crystal; symmetry; case; functional; result
2H-MoTe2; P63/mmc; nanosheet, 3-layer stack; PBEsol; mean electron mass 0.53 electron masses
GaAlNAs; R3m; Si_Ga, substituted fraction x = 1/7; PET-OMat-S (machine-learned potential); substitution energy -0.26 eV
Mg3Cu5; Amm2; (010) face, 12.0 Å slab; EAM (force field); surface energy 1.27 J/m²
ZnSiO3; C2/m; -; MACE-MPA-0+D3(BJ) (machine-learned potential); elastic Debye temperature 505.3 K